Computed values

Crystal  Space group  System  Method  Remark  Calculated band gap [eV]
trigonal cesium nitrate  -  -  r²SCAN  -  3.99
rock-salt TmAs  Fm-3m  on the r2SCAN structure  HSE06  4f levels left out  0.00